DFT results

RPBE gives a lone Cu adatom on an In-doped Cu(111) surface (1/4 of top-layer sites substituted) (remark: the same calculation in r2SCAN+rVV10 missed its lab check on metal adatoms; the added element's arrangement is assumed) an adatom adsorption energy E_ads (gas-phase atom as zero, negative if bound) of -2.430 eV.

r2SCAN+rVV10 gives H_1 on Ru(0001) (remark: not checked against measurements; the program warned about an electronic state) an adatom adsorption energy E_ads (gas-phase atom as zero, negative if bound) of -3.055 eV.